{"formula": "β-YbBO₃", "case": "neutral B vacancy (V_{B}), 40 atoms/cell", "xc": "HSE06", "remark": "4f levels left out; 4f moments left out", "theoretical widest gap near the Fermi level [eV]": 3.823, "theoretical gap between filled and empty levels [eV]": 2.050, "net spin moment of the cell [μB]": 3, "largest spin moment on one atom [μB]": 0.758}